Calculated properties

Q: What does TASK give for a Na_Si center in zincblende Si0.5Ge0.5 (1 out of 27) (remark: doubtful: the moment doesn't fit the electron count, so bands are partly filled on this k-mesh)?
A: The M_tot per cell is 1.248 Bohr magnetons and the largest single-site spin moment (m_max) is 0.137 Bohr magnetons.

Task: estimate the r2SCAN+D3(BJ) result for ordered Al0.25Ga0.75Te0.75S0.25 (Cm, No. 8).
Answer: lattice parameter a 6.834 Å, length of lattice vector b 3.952 Å, c-axis length 16.57 Å, theoretical density 4.832 g/cm3, avg. NN distance rNN 2.505 Å and mean interatomic distance between aluminum and its 4 nearest neighbouring atoms 2.435 Å

Q: What does DFT-PBEsol give for a neutral Pt-on-Ni antisite in Pt3NiCuAl3 (R3) (32-atom cell)?
A: The DOS near EF (about ±0.4 eV) is 0.411 states/eV per atom.

Task: estimate the r2SCAN+D3(BJ) result for a neutral O interstitial in In2Al5AsSb6 (Imm2) (28-atom cell, from the pure elements) (remark: doubtful: it includes the strain energy of another functional's geometry).
Answer: defect formation enthalpy ΔHf -2.2 eV

Q: What does SOGGA give for a Rh_Ta^{0} center (next to 6 Pt, 2 Rh and 4 Ta) in Pt5RhTa6 (Immm, No. 71) (36-site supercell)?
A: The DOS near EF (about ±0.4 eV) is 0.613 states/eV per atom.

Task: estimate the HISS result for the (110) surface plane of MnHf3N (Cmcm, No. 63) (12.4 Å slab).
Answer: computed bandgap energy 0.0 eV

Task: estimate the DFT-r2SCAN result for AgAu2Y3CdMg2 (Amm2, No. 38).
Answer: mean interatomic distance between cadmium and its 12 nearest neighbouring atoms 3.183 Å

Task: estimate the PET-OMAD-S (machine-learned potential) result for the (101) surface plane of Al4Sc5La (P4/mmm, No. 123) (13.2 Å slab).
Answer: surface energy 1.3 J m⁻²

Task: estimate the r2SCAN+rVV10 result for ordered SnW0.5Mo0.5S4 (P-6m2, No. 187).
Answer: E_f -0.5 eV per atom

Q: What does DFT-r2SCAN give for an Al_i^{0} center in AlIn2Sr2 (C2/m, No. 12) (30-site supercell)?
A: The DOS near EF (about ±0.4 eV) is 0.433 states/eV per atom.

Q: What does vdW-DF-cx give for a Cl_O center (next to 1 Cu and 2 Mo) in MoCuO4-III (doped with 12.5% chlorine) (remark: not the ground state)?
A: The computed width of the largest electronic gap close to EF is 1.172 eV and the computed energy gap between occupied and unoccupied states is 0.000 eV.

Task: estimate the DFT-r2SCAN result for a Br_F center (site 1 of 4) in Au2MgF8 (P21/c, No. 14) (1 out of 32).
Answer: lattice parameter a 5.546 Å, length of lattice vector b 5.607 Å, c-axis length 10.94 Å, average distance from the impurity site to the 2 nearest atoms 2.515 Å and change in cell volume per atom 4.876 %

Task: estimate the DFT-HSE06 result for ordered KInAs0.5P0.5 (P-1, No. 2).
Answer: E_f -0.5 eV per atom

Task: estimate the DFT (LDA) result for a Sb_Ti center in ramsdellite TiO2 (doped with 6.25% antimony).
Answer: M_tot per cell 0.999 Bohr magnetons and largest single-site spin moment (m_max) 0.214 Bohr magnetons

Q: What does DFT-PBEsol give for a Ni_Pd center (next to 4 Pd and 8 V) in Pd3V2 (I4/mmm, No. 139) (1 out of 15)?
A: The DOS near EF (about ±0.4 eV) is 0.974 states/eV per atom.

Q: What does DFT-HSE06 give for β-tridymite SiO2 (P63/mmc)?
A: The computed bandgap energy is 7.2 eV.
As measured, SiO2 (phase not stated) has a band gap of 8.8 eV.

Q: What does PET-OMat-S (machine-learned potential) give for the (010) surface plane of ordered PbS0.75Se0.25 (Pmmn, No. 59) (9.0 Å slab)?
A: The surface energy is 0.2 J m⁻².

Q: What does DFT-HSE06 give for Bi4Mg5Sr (P-3m1, No. 164)?
A: The computed width of the largest electronic gap close to EF is 0.577 eV and the computed energy gap between occupied and unoccupied states is 0.577 eV.

Q: What does HISS give for Al2CoRh2MnTi2 (P-4m2, No. 115) (remark: doubtful: the average over energy may be far from the value at the Fermi level itself, and can even change the other way)?
A: The DOS near EF (about ±0.4 eV) is 0.036 states/eV per atom.

Q: What does DFT-r2SCAN give for a neutral Au vacancy (next to 4 Ag and 8 Au) in Au3Ag (Cmmm) (32-atom cell)?
A: The DOS near EF (about ±0.4 eV) is 0.259 states/eV per atom.

Task: estimate the DFT-HSE06 result for Np3YH8 (Pm-3m, No. 221).
Answer: computed bandgap energy 0.0 eV

Q: What does MVS give for Cr substituting for Mo (next to 4 S and 2 Se) in Mo2V2S3Se5 (Pm) (1 in 4)?
A: The degree of spin polarisation around EF is -26.75 % and the largest single-site spin moment (m_max) is 2.304 Bohr magnetons.

Task: estimate the HSE06+D3(BJ) result for a sheet of ordered Hf0.75Ti0.25Te2 (R-3m, No. 166) (thickness of 3 layers).
Answer: computed bandgap energy 0.0 eV

Task: estimate the DFT-PBEsol result for a Br_Se center in Bi3Te2Se2 (C2/m, No. 12) (doped with 16.7% bromine).
Answer: DOS near EF (about ±0.4 eV) 0.407 states/eV per atom

Q: What does DFT-PBEsol give for the (010) surface of VRuO3 (P-1) (12.7 Å film)?
A: The DOS near EF (about ±0.2 eV) is 0.469 states/eV per atom, the degree of spin polarisation around EF is 38.86 % and the largest single-site spin moment (m_max) is 0.977 Bohr magnetons.

Q: What does DFT-r2SCAN give for the (11-20) surface plane of ScY3C2Se2 (P3m1, No. 156) (9.1 Å slab)?
A: The surface energy is 1.4 J m⁻².

Q: What does r2SCAN+SOC give for the (110) surface plane of Zn3S2Se (Cmc21, No. 36) (7.6 Å slab)?
A: The surface energy is 0.4 J m⁻².

Q: What does DFT-r2SCAN give for a Ru_Cu center in chalcopyrite AlCuTe2 (1 out of 8)?
A: The ΔE_sub is 2.1 eV.

Task: estimate the r2SCAN+SOC result for the (101) surface of Mg4IrCu (P4/mmm) (9.1 Å film) (remark: doubtful: it includes the strain energy of another functional's geometry).
Answer: surface energy 1.3 J m⁻²

Task: estimate the PBEsol+U result for a neutral O interstitial in TiIrP (Pnma) (24-atom cell).
Answer: DOS near EF (about ±0.4 eV) 0.337 states/eV per atom

Task: estimate the r2SCAN+SOC result for the (100) surface of MoPd7 (I4/mmm) (3.9 Å film).
Answer: work function φ 4.9 eV

Q: What does PET-OMat-S (machine-learned potential) give for Al6Ir3Co3Ta4 (Fmm2, No. 42)?
A: The V/N is 15 Å³ per atom.